At the r²SCAN level, a Ga atom (neighbours O at 1.83, 1.86, 1.86 and 1.86 Å; nearest metal In at 2.99 Å; 4.88 Å from the defect) at an O vacancy (charge +1; the missing O was bonded to 2 In and 1 Ga; nearest metals In at 1.8 Å, Ga at 2.0 Å, Zn at 3.0 Å, In at 3.1 Å and Ga at 3.4 Å) in amorphous InGaZnO4 of low density (4.75 g/cm³) (remark: a learned potential made the glass; this form is never the stable one in HSE06) shows a spin-up minus spin-down s-electron count in the atomic PAW sphere of 0.001 electrons, a l = 1 projected spin population in the atom's PAW augmentation sphere of 0.002 electrons and a d component of the site-projected spin magnetisation (PAW sphere) of 0.001 electrons.